Computed values

CdAlIO₆ (P3̄1c) was studied in r²SCAN, where its electron density of states mass equals 0.38 m_e, its effective density of conduction states at 300 K equals 6e+18 per cm³, its distance to the next conduction band equals 0.96 eV, its hole mass equals 5.1 m_e, its hole density of states mass equals 12 m_e and its effective density of valence states at 300 K equals 1.1e+21 per cm³.
Ca₂Nb₂O₇ (C2/m) was studied in r²SCAN, where its electron density of states mass equals 8.9 m_e, its effective density of conduction states at 300 K equals 6.6e+20 per cm³, its distance to the next conduction band equals 0.08 eV, its hole mass equals 3.2 m_e, its hole density of states mass equals 5.1 m_e and its effective density of valence states at 300 K equals 2.9e+20 per cm³.
ScInS2 (R3m) was studied in r²SCAN, where its electron density of states mass equals 1.3 m_e, its effective density of conduction states at 300 K equals 3.8e+19 per cm³, its distance to the next conduction band equals 0.78 eV, its hole mass equals 0.34 m_e, its hole density of states mass equals 0.45 m_e and its effective density of valence states at 300 K equals 7.7e+18 per cm³.
Within r2SCAN+U, TlNiAu₂O₆ (C2/c) is found to have an electron density of states mass of 2.6 m_e, an effective density of conduction states at 300 K of 1e+20 per cm³, a distance to the next conduction band of its spin of 0.08 eV, a distance to the conduction bottom of the other spin of 1.01 eV, a hole mass of 2.0 m_e and a hole density of states mass of 2.2 m_e.
Within r2SCAN+U+rVV10, Cr₃SeI₆Br (P3m1) is found to have an electron density of states mass of 2.3 m_e, an effective density of conduction states at 300 K of 8.9e+19 per cm³, a distance to the next conduction band of its spin of 0.03 eV, a distance to the conduction bottom of the other spin of 1.67 eV, a hole mass of 1.8 m_e and a hole density of states mass of 3.3 m_e.
Within r²SCAN, RbCoNbSe₃ (P2₁/m) is found to have an electron density of states mass of 1.8 m_e, an effective density of conduction states at 300 K of 5.9e+19 per cm³, a distance to the next conduction band of its spin of 0.12 eV, a hole mass of 2.7 m_e, a hole density of states mass of 5.3 m_e and an effective density of valence states at 300 K of 3.1e+20 per cm³.
BaBiGaO4 (P21/m) was studied in r²SCAN, where its electron density of states mass equals 3.1 m_e, its effective density of conduction states at 300 K equals 1.4e+20 per cm³, its distance to the next conduction band equals 0.00 eV, its hole mass equals 10 m_e, its hole density of states mass equals 17 m_e and its effective density of valence states at 300 K equals 1.8e+21 per cm³.
VWO₄ (I4₁md) was studied in r2SCAN+U, where its electron density of states mass equals 3.9 m_e, its effective density of conduction states at 300 K equals 1.9e+20 per cm³, its distance to the next conduction band of its spin equals 0.42 eV, its distance to the conduction bottom of the other spin equals 0.89 eV, its hole mass equals 2.2 m_e and its hole density of states mass equals 4.9 m_e.
Within r2SCAN+rVV10, Li(NH3)2Cl (C2/c) is found to have an electron density of states mass of 0.58 m_e, an effective density of conduction states at 300 K of 1.1e+19 per cm³, a distance to the next conduction band of 2.66 eV, a hole mass of 3.0 m_e, a hole density of states mass of 7.7 m_e and an effective density of valence states at 300 K of 5.4e+20 per cm³.
Within r2SCAN+rVV10, Ba2Se3 (C2/m) is found to have an electron density of states mass of 1.4 m_e, an effective density of conduction states at 300 K of 4.2e+19 per cm³, a distance to the next conduction band of 1.10 eV, a hole mass of 0.90 m_e, a hole density of states mass of 1.9 m_e and an effective density of valence states at 300 K of 6.8e+19 per cm³.
Cr₂Ti₇O₁₇ (P1̄) was studied in r2SCAN+U, where its electron density of states mass equals 5.0 m_e, its effective density of conduction states at 300 K equals 2.8e+20 per cm³, its distance to the next conduction band of its spin equals 0.00 eV, its hole mass equals 28 m_e, its hole density of states mass equals 9.6 m_e and its effective density of valence states at 300 K equals 7.5e+20 per cm³.
Within r²SCAN, SrGe4O9 (P321) is found to have an electron density of states mass of 0.38 m_e, an effective density of conduction states at 300 K of 6e+18 per cm³, a distance to the next conduction band of 1.66 eV, a hole mass of 7.1 m_e, a hole density of states mass of 21 m_e and an effective density of valence states at 300 K of 2.3e+21 per cm³.
RbCuInCl₆ (C2) was studied in r2SCAN+rVV10, where its electron density of states mass equals 6.4 m_e, its effective density of conduction states at 300 K equals 4.1e+20 per cm³, its distance to the next conduction band of its spin equals 2.61 eV, its distance to the conduction bottom of the other spin equals 2.47 eV, its hole mass equals 19 m_e and its hole density of states mass equals 9.3 m_e.
Within r²SCAN, Cm₂Zr₂O₇ (Fd3̄m) is found to have an electron density of states mass of 0.60 m_e, an effective density of conduction states at 300 K of 1.2e+19 per cm³, a distance to the next conduction band of its spin of 0.97 eV, a hole mass of 4.7 m_e, a hole density of states mass of 4.8 m_e and an effective density of valence states at 300 K of 2.6e+20 per cm³.
Within r²SCAN, Ca2Ta2O7 (P21) is found to have an electron density of states mass of 1.7 m_e, an effective density of conduction states at 300 K of 5.6e+19 per cm³, a distance to the next conduction band of 0.10 eV, a hole mass of 5.0 m_e, a hole density of states mass of 4.3 m_e and an effective density of valence states at 300 K of 2.3e+20 per cm³.
K₃Ac₃PaS₈ (R3̄m) was studied in r2SCAN+rVV10, where its electron density of states mass equals 0.88 m_e, its effective density of conduction states at 300 K equals 2.1e+19 per cm³, its distance to the next conduction band of its spin equals 0.25 eV, its distance to the conduction bottom of the other spin equals 0.08 eV, its hole density of states mass equals 11 m_e and its effective density of valence states at 300 K equals 8.5e+20 per cm³.
Within r2SCAN+rVV10, Sr₂GaAsTe₅ (Cmc2₁) is found to have an electron density of states mass of 0.32 m_e, an effective density of conduction states at 300 K of 4.5e+18 per cm³, a distance to the next conduction band of 0.18 eV, a hole mass of 0.39 m_e, a hole density of states mass of 1.6 m_e and an effective density of valence states at 300 K of 4.9e+19 per cm³.
Within r2SCAN+rVV10, Rb2Ni2UTe4 (P-1) is found to have an electron density of states mass of 4.4 m_e, an effective density of conduction states at 300 K of 2.3e+20 per cm³, a distance to the next conduction band of its spin of 0.04 eV, a hole mass of 1.6 m_e, a hole density of states mass of 4.6 m_e and an effective density of valence states at 300 K of 2.4e+20 per cm³.
Within r2SCAN+U, Mg14TiVO16 (Pmmm) is found to have an electron density of states mass of 0.37 m_e, an effective density of conduction states at 300 K of 5.7e+18 per cm³, a distance to the next conduction band of its spin of 0.30 eV, a hole mass of 26 m_e, a hole density of states mass of 17 m_e and an effective density of valence states at 300 K of 1.8e+21 per cm³.
RbHfTiN₃ (Cmcm) was studied in r²SCAN, where its electron density of states mass equals 0.80 m_e, its effective density of conduction states at 300 K equals 1.8e+19 per cm³, its distance to the next conduction band equals 0.98 eV, its hole mass equals 0.70 m_e, its hole density of states mass equals 2.0 m_e and its effective density of valence states at 300 K equals 7e+19 per cm³.
Within r2SCAN+rVV10, Tl₂PbNpS₄ (P2/m) is found to have an electron density of states mass of 6.9 m_e, an effective density of conduction states at 300 K of 4.6e+20 per cm³, a distance to the next conduction band of its spin of 0.04 eV, a hole mass of 0.39 m_e, a hole density of states mass of 0.49 m_e and an effective density of valence states at 300 K of 8.7e+18 per cm³.
Within r2SCAN+rVV10, ICl₂ (P1) is found to have an electron density of states mass of 1.6 m_e, an effective density of conduction states at 300 K of 5.1e+19 per cm³, a distance to the next conduction band of 0.46 eV, a hole mass of 4.7 m_e, a hole density of states mass of 8.9 m_e and an effective density of valence states at 300 K of 6.6e+20 per cm³.
PmAsO₄ (I4₁/amd) was studied in r²SCAN, where its electron density of states mass equals 0.47 m_e, its effective density of conduction states at 300 K equals 8.2e+18 per cm³, its distance to the next conduction band equals 1.73 eV, its hole mass equals 3.0 m_e, its hole density of states mass equals 7.8 m_e and its effective density of valence states at 300 K equals 5.5e+20 per cm³.
Within r2SCAN+rVV10, Rb2LiLaBr6 (P21/c) is found to have an electron density of states mass of 33 m_e, an effective density of conduction states at 300 K of 4.7e+21 per cm³, a distance to the next conduction band of 0.00 eV, a hole mass of 4.7 m_e, a hole density of states mass of 9.5 m_e and an effective density of valence states at 300 K of 7.4e+20 per cm³.
LiAmTi₂O₆ (Pmc2₁) was studied in r²SCAN, where its electron density of states mass equals 9.5 m_e, its effective density of conduction states at 300 K equals 7.3e+20 per cm³, its distance to the next conduction band of its spin equals 0.72 eV, its hole mass equals 31 m_e, its hole density of states mass equals 23 m_e and its effective density of valence states at 300 K equals 2.7e+21 per cm³.
Sr₅Se₄S (I4/mmm) was studied in r2SCAN+rVV10, where its electron density of states mass equals 0.92 m_e, its effective density of conduction states at 300 K equals 2.2e+19 per cm³, its distance to the next conduction band equals 0.06 eV, its hole mass equals 0.85 m_e, its hole density of states mass equals 1.6 m_e and its effective density of valence states at 300 K equals 4.9e+19 per cm³.
C₁₁H₂₄BrNO₂ (P1̄) was studied in r2SCAN+rVV10, where its electron density of states mass equals 7.5 m_e, its effective density of conduction states at 300 K equals 5.1e+20 per cm³, its distance to the next conduction band equals 0.07 eV, its hole density of states mass equals 19 m_e, its effective density of valence states at 300 K equals 2.1e+21 per cm³ and its distance to the next valence band equals 0.00 eV.
Within r2SCAN+U, KFeSiO4 (P63) is found to have an electron density of states mass of 17 m_e, an effective density of conduction states at 300 K of 1.8e+21 per cm³, a distance to the next conduction band of its spin of 0.00 eV, a hole mass of 9.2 m_e, a hole density of states mass of 15 m_e and an effective density of valence states at 300 K of 1.4e+21 per cm³.
Within r²SCAN, NpTaO₅ (C2/c) is found to have an electron density of states mass of 4.4 m_e, an effective density of conduction states at 300 K of 2.3e+20 per cm³, a distance to the next conduction band of its spin of 0.02 eV, a hole mass of 38 m_e, a hole density of states mass of 21 m_e and an effective density of valence states at 300 K of 2.4e+21 per cm³.
Within r²SCAN, YPS (Pnma) is found to have an electron density of states mass of 1.1 m_e, an effective density of conduction states at 300 K of 2.8e+19 per cm³, a distance to the next conduction band of 0.00 eV, a hole mass of 1.2 m_e, a hole density of states mass of 2.1 m_e and an effective density of valence states at 300 K of 7.8e+19 per cm³.
Within r2SCAN+rVV10, Cs2PaI5F (I4mm) is found to have an electron density of states mass of 21 m_e, an effective density of conduction states at 300 K of 2.4e+21 per cm³, a distance to the next conduction band of its spin of 0.00 eV, a hole density of states mass of 20 m_e, an effective density of valence states at 300 K of 2.3e+21 per cm³ and a distance to the next valence band of its spin of 1.58 eV.
C₂₂H₂₆O₆S (Amm2) was studied in r2SCAN+rVV10, where its electron density of states mass equals 4.6 m_e, its effective density of conduction states at 300 K equals 2.5e+20 per cm³, its distance to the next conduction band equals 0.62 eV, its hole mass equals 4.8 m_e, its hole density of states mass equals 7.1 m_e and its effective density of valence states at 300 K equals 4.8e+20 per cm³.